First-principles data

## Hg3S2Se in Immm
WC results
density of electronic states g(E) within roughly 0.2 eV on either side of the Fermi level: 0.451 states/eV per atom

## HfNbO4 in I-4m2, external pressure of 8 GPa
HSE06 results
density of electronic states g(E) within roughly 0.2 eV on either side of the Fermi level: 0.467 states/eV per atom

## NbAu$_2$ in P6/mmm, No. 191
sX-LDA results
density of electronic states g(E) within roughly 0.2 eV on either side of the Fermi level: 0.226 states/eV per atom
mean Fermi velocity ⟨v$_F$⟩: 8.115 10⁵ m/s

## Au in Fm-3m, +1.5% uniaxial strain along [111]
optB86b-vdW results
density of electronic states g(E) within roughly 0.2 eV on either side of the Fermi level: 0.288 states/eV per atom
mean Fermi velocity ⟨v$_F$⟩: 13.36 10⁵ m/s
ħω_p (directional average): 8.864 eV
unscreened plasma energy in the basal plane: 8.891 eV
Drude ħω_p (c-axis component): 8.811 eV
⟨ρλ⟩ (orientational average): 8.505 10⁻¹⁶ Ω m²
measured: unstrained Au (Fm-3m): plasma energy = 9 eV (Drude, interband term separate), plasma energy = 8.9 eV (Drude fit with constant interband permittivity), plasma energy = 9 eV

## Si$_7$C in P-4m2, No. 115, at 10 GPa
PBEsol results
density of electronic states g(E) within roughly 0.2 eV on either side of the Fermi level: 0.079 states/eV per atom

## NbB$_2$ in Pmmn, No. 59, at the lattice parameters of WB$_2$
PBEsol results
density of electronic states g(E) within roughly 0.2 eV on either side of the Fermi level: 0.602 states/eV per atom
ħω_p (directional average): 4.648 eV
⟨ρλ⟩ (orientational average): 9.190 10⁻¹⁶ Ω m²

## SrRhGa in P4/nmm, No. 129, +0.75% isotropic strain within the (001) plane
AM05 results
density of electronic states g(E) within roughly 0.2 eV on either side of the Fermi level: 0.300 states/eV per atom
E(ε) − E(0): 0.900 meV per atom
⟨σ$_∥$⟩ (tension positive): 0.930 GPa

## ScAgCuSi in F-43m, No. 216
HSEsol results
density of electronic states g(E) within roughly 0.2 eV on either side of the Fermi level: 0.240 states/eV per atom
mean Fermi velocity ⟨v$_F$⟩: 9.250 10⁵ m/s

## Au$_5$Cu$_4$ in I4/mmm, No. 139
AM05 results
density of electronic states g(E) within roughly 0.2 eV on either side of the Fermi level: 0.280 states/eV per atom

## VRuNi in P-6m2, No. 187
PBEsol results
density of electronic states g(E) within roughly 0.2 eV on either side of the Fermi level: 0.998 states/eV per atom
mean Fermi velocity ⟨v$_F$⟩: 2.850 10⁵ m/s
Voigt–Reuss–Hill shear modulus: 87.34 GPa
Young's modulus (Voigt–Reuss–Hill average): 235.8 GPa
elastic tensor component C$_{11}$: 421.6 GPa
elastic tensor component C$_{12}$: 159.6 GPa

## V5Pd in Cmmm
HSE06 results
density of electronic states g(E) within roughly 0.2 eV on either side of the Fermi level: 0.600 states/eV per atom

## HfNbCN in Pmma, No. 51
HISS results
density of electronic states g(E) within roughly 0.2 eV on either side of the Fermi level: 0.188 states/eV per atom

## AgCuAl$_2$ in I-4m2, No. 119
HSE06 results
density of electronic states g(E) within roughly 0.2 eV on either side of the Fermi level: 0.309 states/eV per atom
mean Fermi velocity ⟨v$_F$⟩: 10.25 10⁵ m/s

## ordered Cu$_3$Sn$_{0.5}$Ge$_{0.5}$ in P-6m2, No. 187
HSE06 results
density of electronic states g(E) within roughly 0.2 eV on either side of the Fermi level: 0.227 states/eV per atom

## Ca$_2$Pt$_3$Ag in R-3m, No. 166
r2SCAN results
density of electronic states g(E) within roughly 0.2 eV on either side of the Fermi level: 0.517 states/eV per atom
ħω_p (directional average): 4.458 eV
unscreened plasma energy in the basal plane: 4.630 eV
Drude ħω_p (c-axis component): 4.092 eV
⟨ρλ⟩ (orientational average): 14.98 10⁻¹⁶ Ω m²
product of resistivity and electron mean free path in the ab plane: 14.24 10⁻¹⁶ Ω m²

## CaScSb in I4/mmm, No. 139
PBEsol results
density of electronic states g(E) within roughly 0.2 eV on either side of the Fermi level: 1.193 states/eV per atom
Voigt–Reuss–Hill shear modulus: 30.23 GPa
Young's modulus (Voigt–Reuss–Hill average): 76.10 GPa
elastic tensor component C$_{11}$: 87.25 GPa
elastic tensor component C$_{12}$: 31.47 GPa
elastic tensor component C$_{13}$: 33.39 GPa

## Mg$_2$Co$_3$Ga in R-3m, No. 166, +2% isotropic strain within the (0001) plane
LDA (VWN) results
density of electronic states g(E) within roughly 0.2 eV on either side of the Fermi level: 1.080 states/eV per atom
spin polarization near E$_F$: -60.24 %
highest spin magnetic moment among all atomic sites: 1.206 μ_B

## Sr$_2$YS$_3$ in P-3m1, No. 164, at the lattice parameters of Ca$_2$YS$_3$
PBEsol results
density of electronic states g(E) within roughly 0.2 eV on either side of the Fermi level: 0.207 states/eV per atom
ħω_p (directional average): 3.637 eV
unscreened plasma energy in the basal plane: 4.230 eV
Drude ħω_p (c-axis component): 1.975 eV
⟨ρλ⟩ (orientational average): 27.31 10⁻¹⁶ Ω m²
product of resistivity and electron mean free path in the ab plane: 20.29 10⁻¹⁶ Ω m²

## NbNi$_6$Cd in P4/mmm, No. 123
r²SCAN+rVV10 results
density of electronic states g(E) within roughly 0.2 eV on either side of the Fermi level: 0.822 states/eV per atom

## Ti$_5$CN$_4$ in P-6m2, No. 187
TM results
density of electronic states g(E) within roughly 0.2 eV on either side of the Fermi level: 0.738 states/eV per atom
spin polarization near E$_F$: 9.57 %
highest spin magnetic moment among all atomic sites: 0.385 μ_B

## Ti$_2$Pt$_2$Ni$_2$InAl in P-4m2, No. 115
HSE06 results
density of electronic states g(E) within roughly 0.2 eV on either side of the Fermi level: 0.509 states/eV per atom

## VIr3 in Pm-3m
PBEsol results
density of electronic states g(E) within roughly 0.2 eV on either side of the Fermi level: 0.563 states/eV per atom
mean Fermi velocity ⟨v$_F$⟩: 4.641 10⁵ m/s
Voigt–Reuss–Hill shear modulus: 235.0 GPa
Young's modulus (Voigt–Reuss–Hill average): 578.1 GPa
elastic tensor component C$_{11}$: 588.2 GPa
elastic tensor component C$_{12}$: 241.7 GPa

## Ta2BeNb3 in R-3m
LDA results
density of electronic states g(E) within roughly 0.2 eV on either side of the Fermi level: 0.939 states/eV per atom

## PdCu$_4$Sb in F-43m, No. 216, at 4 GPa
LDA results
density of electronic states g(E) within roughly 0.2 eV on either side of the Fermi level: 0.372 states/eV per atom